Simulation summary

We ran r2SCAN+rVV10 on a free-standing (101) film of 6 cation layers cut from polar orthorhombic (Pca21) Hf0.5Zr0.5O2 (polar axis c, Hf and Zr in alternate planes, 1×2 cell, with 1 × (O²⁻ added on the positive face and O²⁻ taken off on the negative face) per 74 Å² cell) (remark: not checked against measurements) and found that its interlayer relaxation between cation layers 1 and 2 relative to the bulk (numbered from the positive polar surface) is -19.6 %, its interlayer relaxation between cation layers 2 and 3 relative to the bulk (numbered from the positive polar surface) is 8.9 %, its interlayer relaxation between cation layers 3 and 4 relative to the bulk (numbered from the positive polar surface) is -1.5 %, its interlayer relaxation between cation layers 4 and 5 relative to the bulk (numbered from the positive polar surface) is 2.6 % and its interlayer relaxation between cation layers 5 and 6 relative to the bulk (numbered from the positive polar surface) is -7.6 %.
When a substrate-free HfO2 film 12 cation layers thick, cut parallel to the (100) plane of the tetragonal P42/nmc crystal (indexed on a 3.6 × 3.6 × 5.2 Å cell, bare) is calculated with r2SCAN+rVV10 (remark: this method missed its lab check; it may have no barrier to the lower form; only metastable), the bulk-referenced out-of-plane strain between cation planes 1 and 2 (labeled from the higher-vacuum-level side) is -16.0 %, the bulk-referenced out-of-plane strain between cation planes 2 and 3 (labeled from the higher-vacuum-level side) is 9.8 %, the bulk-referenced out-of-plane strain between cation planes 3 and 4 (labeled from the higher-vacuum-level side) is -4.1 %, the bulk-referenced out-of-plane strain between cation planes 4 and 5 (labeled from the higher-vacuum-level side) is 4.0 %, the bulk-referenced out-of-plane strain between cation planes 5 and 6 (labeled from the higher-vacuum-level side) is -4.5 % and the bulk-referenced out-of-plane strain between cation planes 6 and 7 (labeled from the higher-vacuum-level side) is 7.2 %.
When a free-standing (001) film of 6 cation layers cut from monoclinic (P21/c) ZrO2 (with 1 HF taken up on each face per 27 Å² cell) is calculated with r2SCAN+rVV10 (remark: not checked against measurements), the cation layer 1–2 spacing change vs. bulk (layer 1 at surface, avg. of both sides) is 1.1 %, the cation layer 2–3 spacing change vs. bulk (layer 1 at surface, avg. of both sides) is 0.6 % and the cation layer 3–4 spacing change vs. bulk (layer 1 at surface, avg. of both sides) is 0.7 %.